First-principles data

chalcopyrite silver thioaluminate by PBE -> formation enthalpy -0.76 eV per atom
CdHg3I2Br6 (space group Pmm2) by PBE+D3(BJ) -> formation enthalpy -0.70 eV per atom
GaAl3N4 (space group Pm) by PET-OMat-S (machine-learned potential) -> formation enthalpy -1.23 eV per atom
CsGaSe3 (space group P2_1/c) by PBE -> formation enthalpy -0.81 eV per atom
niobium digermanide (space group P6_222) by PBE+rVV10L (remark: doubtful: it includes the strain energy of another functional's geometry) -> formation enthalpy -0.40 eV per atom; vs lab value: formation enthalpy = -20.8 kcal/mol (298 K)
Sb4S3SeTe2 (space group Pm) by PET-OMat-S+D3(BJ) (machine-learned potential) -> formation enthalpy -0.23 eV per atom
NaCl-type strontium monoxide by PBE (remark: doubtful: it includes the strain energy of another functional's geometry) -> formation enthalpy -2.69 eV per atom; vs lab value: formation enthalpy = -589 kJ/mol
HfVS4 (space group C2/m) by PBE (remark: doubtful: it includes the strain energy of another functional's geometry) -> formation enthalpy -1.22 eV per atom
1T-chromium ditelluride (space group P-3m1) by optB88-vdW (remark: doubtful: it includes the strain energy of another functional's geometry) -> formation enthalpy -0.13 eV per atom
magnesium chromate(VI) (space group I4_1/amd) by r²SCAN -> formation enthalpy -2.15 eV per atom; vs lab value: MgCrO4 (phase not stated): formation enthalpy = -318.3 kcal/mol, or -2.3 eV/atom
MnReS4 (space group P-1), two-dimensional crystal, 1 ML by PBE+D3(BJ) -> formation enthalpy -0.59 eV per atom
AlGa3PBi2Sb (space group Cm) by PBEsol+D3 (remark: doubtful: it includes the strain energy of another functional's geometry) -> formation enthalpy -0.07 eV per atom